{"compound": "pristine W(110)", "system": "surface W atom (bonded to H and 10 W, and to C of the adsorbate; level with the adsorbate-free surface's top heavy atom) beside reacted Ta(NMe2)5 (split into C8H24N4Ta (on W) and C2H6N (on W)), at a coverage of 0.88/nm²", "method": "r2SCAN ΔSCF on r2SCAN+rVV10 geometries", "remark": "its lab check passed, but had no case like this; other products may be lower", "E_B(W 4f7/2) (E_F = 0, calibrated to one experimental line) [eV]": 31.17, "W 4f7/2 binding energy shift relative to the substrate peak [eV]": -0.22, "initial-state contribution to the W 4f7/2 core-level shift relative to the substrate peak [eV]": -0.07, "screening component of the substrate-referenced tungsten 4f7/2 binding-energy shift [eV]": -0.15}
{"compound": "pristine Ru(0001)", "system": "ordered monolayer of the sulfonic acid C8H18O3S (R-SO3H → RSO3* + ½ H2, R = octyl), molecules packed at 3.97 per nm², 1 to a cell", "method": "rev-vdW-DF2", "remark": "this kind of calculation missed its lab check", "monolayer thickness (top atom of the uncoated surface to top atom of the molecules, excluding H) [Å]": 10.4}